reaction MoHCp(CO)3* + O* → MoH(cyclo[CCHCHCHCH])(CO)3* + OH* on Mo(110) precovered with 11.4 O per nm², in-plane cell area 1.75 nm² by r2SCAN+rVV10//rev-vdW-DF2 (remark: the same calculation in rev-vdW-DF2 missed its lab check on clean surfaces' barriers; the layer has a lower arrangement that the search missed; the barrier may be far too high, as the path may not begin at the reactant's lowest pose; the layer rearranges into a higher form than its reference, and a lower one may exist; the clean surface's cell may differ in width) -> energy of the transition state less that on the clean surface, both relative to the gas 2.78 eV
(110)-oriented silicon in which every top surface atom carries one H atom, etch step (*Si)(*SiH)2SiH + Cl2(g) → (*SiH)2SiHCl + *SiCl (Cl2 breaking the Si-Si back bond), simulation cell of 1.25 nm² by r2SCAN+rVV10 -> change in the cell's outward dipole (after the step, with any gaseous product gone, from the surface before the step) -0.24 e Å
clean diamond(100)-(2×1) surface with symmetric dimers, C atom (in C5H7O2; bonded to 3 H and C; one of 2 alike) of reacted acetylacetone (enol) (split into C5H7O2 (on C) and H (on C)), surface coverage 0.99 nm⁻² by r2SCAN+rVV10 (remark: other products may be lower) -> bond length C-H 1.09 Å, bond length C-C 1.50 Å, height above the adsorbate-free surface's top heavy atom 2.3 Å
gas-phase addition MoO2(acac)2 + SiH4 → Mo(SiH3O)(acac)2(OH), acac: acetylacetonate by r2SCAN-D4//ωB97X-D3(BJ) (remark: not checked against measurements) -> reaction enthalpy at 298 K -93.7 kJ/mol